First-principles data

DFT-LDA gives wurtzite GaN:Sc with 41.7% cation substitution and Sc columns running along the c axis (stress-free Ga28Sc20N48 supercell, coherent polarization reversal via the layered hexagonal structure) (remark: not checked against measurements) a switching barrier Eb of 124.1 meV per formula unit and a ΔE between final and initial polarization states, E_final − E_initial, with dopants kept on their original sites of -0.1 meV per formula unit. DFT-LDA predicts that polar orthorhombic (Pca21) HfO2 with Ba on 3.12% of the cation sites and compensating vacancies on 1.56% of the O sites ((001) film with εxx = εyy = -3% in the film plane, one Hf31BaO63 SQS supercell, homogeneous reversal, former spacer layers carrying the polarization afterwards and former polar layers acting as spacers) (remark: not checked against measurements) has a switching barrier Eb of 97.5 meV per formula unit, a ΔE between final and initial polarization states, E_final − E_initial, with dopants kept on their original sites of 43.9 meV per formula unit and a spontaneous polarisation along c, taken as half the switched charge of 60.6 μC/cm². GGA-PBEsol gives wurtzite Al0.75Sc0.25N doped with 4.17% Gd on the cation sites (stress-free, single Al34Sc12Gd2N48 special quasirandom structure, collective polarization reversal through the hexagonal-BN-like intermediate) (remark: not checked against measurements) a switching barrier Eb of 103.2 meV per formula unit and a ΔE between final and initial polarization states, E_final − E_initial, with dopants kept on their original sites of 7.6 meV per formula unit. HSE06 on r2SCAN+rVV10 geometries gives polar o-HfO2 co-doped on the cation sublattice with In (6.25%) and Ta (6.25%) (at zero stress, one Hf28In2Ta2O64 SQS realization, spatially uniform switching, roles of polar and spacer layers exchanged) (remark: not checked against measurements; may be too low, as this method's own top may lie elsewhere) a switching barrier Eb of 35.5 meV per formula unit. DFT-LDA predicts that the polar o-phase of HfO2 (Pca2₁) ((001) thin film, -3% epitaxial strain, lowest unconstrained path found for ferroelectric switching of 32 f.u.) (remark: not checked against measurements; the path passes a structure below both polar states) has a switching barrier Eb of 31.2 meV per formula unit. HSE06 on r2SCAN+rVV10 geometries predicts that Pca21-phase HfO2 doped with 12.5% La and 6.25% Ti (cation-site basis) and containing 3.12% compensating O vacancies (O-site basis) (zero pressure, single Hf26La4Ti2O62 SQS realization, lowest switching path found with all atoms free to move independently, 32 f.u.) (remark: not checked against measurements; the polar phase is strongly distorted; its saddle is one of uniform reversal) has a switching barrier Eb of 23.2 meV per formula unit. r²SCAN gives wurtzite GaN doped with 4.17% B on the cation sites ((0001)-oriented film at -2% biaxial strain, single Ga46B2N48 special quasirandom structure, lowest unconstrained polarization-switching path found for 48 formula units) (remark: not checked against measurements) a switching barrier Eb of 118.8 meV per formula unit. HSE06 on r2SCAN+rVV10 geometries gives polar o-Hf0.5Zr0.5O2 co-doped on the cation sublattice with In (6.25%) and Ta (6.25%) (cell relaxed to zero stress, single Hf14Zr14In2Ta2O64 SQS, all units switched together through Pbcm, oxygen penetrating the cation planes) (remark: not checked against measurements) a switching barrier Eb of 175.2 meV per formula unit. DFT-LDA gives polar o-ZrO2 co-doped on the cation sublattice with Lu (12.5%) and Ta (12.5%) (0 GPa, one Zr24Lu4Ta4O64 quasirandom supercell, spatially uniform +P to −P switching, tetragonal pathway) (remark: not checked against measurements) a switching barrier Eb of 40.1 meV per formula unit, a ΔE between final and initial polarization states, E_final − E_initial, with dopants kept on their original sites of -0.6 meV per formula unit and a spontaneous polarisation along c, taken as half the switched charge of 56.5 μC/cm². DFT-LDA gives Ga,F-codoped polar orthorhombic ZrO2 (Pca2₁) with Ga on 6.25% of cation sites and F on 3.12% of anion sites (zero pressure, single Zr30Ga2O62F2 SQS realization, lowest switching path found with all atoms free to move independently, 32 f.u.) (remark: not checked against measurements; its saddle is one of uniform reversal) a switching barrier Eb of 34.1 meV per formula unit. r²SCAN gives wurtzite Al0.67Sc0.33N with substitutional Ti (2.08% of cations) and substitutional C (2.08% of anions) (zero pressure, single Al31Sc16TiCN47 SQS realization, lowest switching path found with all atoms free to move independently, 48 f.u.) (remark: not checked against measurements) a switching barrier Eb of 57.7 meV per formula unit. HSE06 on r2SCAN+rVV10 geometries gives polar orthorhombic (Pca21) ZrO2 with Mg on 3.12% of the cation sites and compensating vacancies on 1.56% of the O sites ((111)-oriented film at +2% biaxial strain, single Zr31MgO63 special quasirandom structure, lowest unconstrained polarization-switching path found for 32 formula units) (remark: not checked against measurements) a switching barrier Eb of 14.1 meV per formula unit. HSE06 on r2SCAN+rVV10 geometries gives Ti-doped polar orthorhombic Hf0.5Zr0.5O2 (Pca2₁) with Ti on 6.25% of cation sites ((001)-oriented film at +1% biaxial strain, single Hf15Zr15Ti2O64 special quasirandom structure, lowest unconstrained polarization-switching path found for 32 formula units) (remark: not checked against measurements; the path passes a structure below both polar states) a switching barrier Eb of 10.9 meV per formula unit. GGA-PBEsol gives polar orthorhombic (Pca21) ZrO2 with Ca on 3.12% of the cation sites and compensating vacancies on 1.56% of the O sites (stress-free, one quasi-random Zr31CaO63 cell, lowest unconstrained path found for polarization reversal in 32 formula units) (remark: not checked against measurements) a switching barrier Eb of 25.6 meV per formula unit. HSE06 on r2SCAN+rVV10 geometries predicts that wurtzite GaN with Sr on 8.33% of the cation sites and Sn on 8.33% of the cation sites (stress-free, one quasi-random Ga40Sr4Sn4N48 cell, uniform polarization reversal through the layered hexagonal structure) (remark: not checked against measurements) has a switching barrier Eb of 428.7 meV per formula unit. DFT-LDA gives wurtzite-type AlN with calcium substituted on 16.7% and zirconium on 16.7% of the cation sites (zero pressure, single Al32Ca8Zr8N48 SQS realization, lowest switching path found with all atoms free to move independently, 48 f.u.) (remark: not checked against measurements) a switching barrier Eb of 38.1 meV per formula unit. GGA-PBEsol gives polar orthorhombic (Pca21) ZrO2 with Cd on 6.25% of the cation sites and compensating vacancies on 3.12% of the O sites (stress-free, one quasi-random Zr30Cd2O62 cell, uniform polarization reversal with oxygen crossing the cation planes, through Pbcm) (remark: not checked against measurements) a switching barrier Eb of 129.6 meV per formula unit, a ΔE between final and initial polarization states, E_final − E_initial, with dopants kept on their original sites of 0.2 meV per formula unit and a spontaneous polarisation along c, taken as half the switched charge of 62.3 μC/cm². GGA-PBEsol predicts that wurtzite AlN with La on 8.33% of the cation sites, with the dopants filling adjacent basal planes in turn (stress-free, Al44La4N48 cell, lowest unconstrained path found for polarization reversal in 48 formula units) (remark: not checked against measurements) has a switching barrier Eb of 70.1 meV per formula unit. DFT-LDA gives polar orthorhombic (Pca21) HfO2 with Ti on 3.12% of the cation sites (stress-free, one quasi-random Hf31TiO64 cell, uniform polarization reversal through the tetragonal structure) (remark: not checked against measurements) a switching barrier Eb of 74.3 meV per formula unit, a ΔE between final and initial polarization states, E_final − E_initial, with dopants kept on their original sites of 0.0 meV per formula unit and a spontaneous polarisation along c, taken as half the switched charge of 57.2 μC/cm². HSE06 on r2SCAN+rVV10 geometries gives wurtzite AlN doped with 8.33% In on the cation sites ((0001)-oriented film at +2% biaxial strain, single Al44In4N48 special quasirandom structure, lowest unconstrained polarization-switching path found for 48 formula units) (remark: not checked against measurements) a switching barrier Eb of 82.9 meV per formula unit. GGA-PBEsol gives wurtzite GaN doped with 50% Sc on the cation sites ((0001) thin film, in-plane biaxial strain +3%, one Ga24Sc24N48 quasirandom supercell, homogeneous ferroelectric switching along the path through the planar h-BN-like configuration) (remark: not checked against measurements) a switching barrier Eb of 49.0 meV per formula unit and a ΔE between final and initial polarization states, E_final − E_initial, with dopants kept on their original sites of 1.9 meV per formula unit. DFT-LDA gives polar orthorhombic (Pca21) HfO2 with Sc on 6.25% of the cation sites and compensating vacancies on 1.56% of the O sites ((001) film with εxx = εyy = -3% in the film plane, one Hf30Sc2O63 SQS supercell, homogeneous reversal, former spacer layers carrying the polarization afterwards and former polar layers acting as spacers) (remark: not checked against measurements) a switching barrier Eb of 64.0 meV per formula unit, a ΔE between final and initial polarization states, E_final − E_initial, with dopants kept on their original sites of 20.7 meV per formula unit and a spontaneous polarisation along c, taken as half the switched charge of 60.1 μC/cm². GGA-PBEsol gives wurtzite-type GaN with calcium substituted on 16.7% and germanium on 16.7% of the cation sites (zero pressure, single Ga32Ca8Ge8N48 SQS realization, lowest switching path found with all atoms free to move independently, 48 f.u.) (remark: not checked against measurements) a switching barrier Eb of 75.0 meV per formula unit. DFT-LDA predicts that polar orthorhombic (Pca21) Hf0.5Zr0.5O2 with Gd on 6.25% of the cation sites and compensating vacancies on 1.56% of the O sites ((001)-oriented film at -2% biaxial strain, single Hf15Zr15Gd2O63 special quasirandom structure, lowest unconstrained polarization-switching path found for 32 formula units) (remark: not checked against measurements; the path passes a structure below both polar states) has a switching barrier Eb of 30.6 meV per formula unit. r²SCAN predicts that wurtzite-type AlN with calcium substituted on 4.17% and tantalum on 2.08% of the cation sites (stress-free, single Al45Ca2TaN48 special quasirandom structure, collective polarization reversal through the hexagonal-BN-like intermediate) (remark: not checked against measurements) has a switching barrier Eb of 214.2 meV per formula unit, a ΔE between final and initial polarization states, E_final − E_initial, with dopants kept on their original sites of 1.8 meV per formula unit and a spontaneous polarisation along c, taken as half the switched charge of 130.7 μC/cm². GGA-PBEsol predicts that polar o-phase (Pca21) Hf0.5Zr0.5O2 containing uncompensated O vacancies at a site concentration of 1.56% ((001) film with εxx = εyy = -2% in the film plane, one Hf16Zr16O63 SQS supercell, homogeneous reversal, former spacer layers carrying the polarization afterwards and former polar layers acting as spacers) (remark: not checked against measurements) has a switching barrier Eb of 58.7 meV per formula unit, a ΔE between final and initial polarization states, E_final − E_initial, with dopants kept on their original sites of 6.0 meV per formula unit and a spontaneous polarisation along c, taken as half the switched charge of 60.9 μC/cm². DFT-LDA predicts that wurtzite AlN with substitutional Mg (8.33% of cations) and substitutional O (8.33% of anions) (stress-free, single Al44Mg4N44O4 special quasirandom structure, collective polarization reversal through the hexagonal-BN-like intermediate) (remark: not checked against measurements) has a switching barrier Eb of 155.0 meV per formula unit and a ΔE between final and initial polarization states, E_final − E_initial, with dopants kept on their original sites of 0.7 meV per formula unit. r²SCAN gives La,F-codoped polar orthorhombic ZrO2 (Pca2₁) with La on 12.5% of cation sites and F on 6.25% of anion sites (cell relaxed to zero stress, single Zr28La4O60F4 SQS, all units switched together through Pbcm, oxygen penetrating the cation planes) (remark: not checked against measurements) a switching barrier Eb of 140.1 meV per formula unit, a ΔE between final and initial polarization states, E_final − E_initial, with dopants kept on their original sites of 15.1 meV per formula unit and a spontaneous polarisation along c, taken as half the switched charge of 67.4 μC/cm². DFT-LDA gives polar orthorhombic (Pca21) ZrO2 with Lu on 6.25% of the cation sites and Nb on 6.25% of the cation sites (stress-free, one quasi-random Zr28Lu2Nb2O64 cell, uniform polarization reversal with oxygen crossing the cation planes, through Pbcm) (remark: not checked against measurements) a switching barrier Eb of 127.2 meV per formula unit, a ΔE between final and initial polarization states, E_final − E_initial, with dopants kept on their original sites of 0.2 meV per formula unit and a spontaneous polarisation along c, taken as half the switched charge of 65.9 μC/cm². GGA-PBEsol predicts that polar orthorhombic (Pca21) ZrO2 with Fe on 6.25% of the cation sites and compensating vacancies on 1.56% of the O sites (0 GPa, one Zr30Fe2O63 quasirandom supercell, spatially uniform +P to −P switching, tetragonal pathway) (remark: not checked against measurements) has a switching barrier Eb of 34.4 meV per formula unit, a ΔE between final and initial polarization states, E_final − E_initial, with dopants kept on their original sites of 23.6 meV per formula unit and a spontaneous polarisation along c, taken as half the switched charge of 48.5 μC/cm². HSE06 on r2SCAN+rVV10 geometries gives Zn-doped wurtzite AlN with 6.25% cation substitution and compensating N vacancies on 2.08% of N sites (zero pressure, single Al45Zn3N47 SQS realization, lowest switching path found with all atoms free to move independently, 48 f.u.) (remark: not checked against measurements) a switching barrier Eb of 80.2 meV per formula unit. r2SCAN+rVV10 gives polar orthorhombic (Pca21) Hf0.5Zr0.5O2 with La on 6.25% of the cation sites, Si on 3.12% of the cation sites and compensating vacancies on 1.56% of the O sites (stress-free, one quasi-random Zr15Hf14La2SiO63 cell, uniform polarization reversal with the polar and spacer layers swapping roles) (remark: not checked against measurements; includes an atom's hop to another site) a switching barrier Eb of 55.1 meV per formula unit, a ΔE between final and initial polarization states, E_final − E_initial, with dopants kept on their original sites of 5.4 meV per formula unit and a spontaneous polarisation along c, taken as half the switched charge of 48.6 μC/cm².